rev-vdW-DF2 with HSE06 band edges predicts that a Fe-on-Hf substitution in m-HfO2 (each chemical potential set to the energy per atom of the pure element) (remark: not checked against measurements) has an energy of defect formation with the Fermi level at the gap centre of 7.27 eV and a favoured charge state with the Fermi energy at the middle of the band gap of -1 e.
optB88-vdW//rev-vdW-DF2 gives H adatom on Rh(100) (remark: the same calculation in rev-vdW-DF2 missed its lab check) a reaction energy of formation from gaseous H2 of -0.48 eV.